Computed values

| Formula | Symmetry | Case | Theory | E_vac − EF [eV] | expt. |
|---|---|---|---|---|---|
| copper (Cu) | - | (110) surface plane, 5.0 Å film | DFT-PBEsol | 4.59 | work function 4.5 eV (single crystal, (110) face, angle-resolved photoemission) |
| corundum-type titanium(III) oxide(0001) surface | R-3c | 9.3 Å film | RPBE | 2.44 | Ti2O3 (R-3c): work function 3.9 eV (single crystal, (10-12) face, UHV cleaved) |